* ScOBiS₂ (P4/nmm): PBE+D3(BJ) E_f -1.67 eV atom⁻¹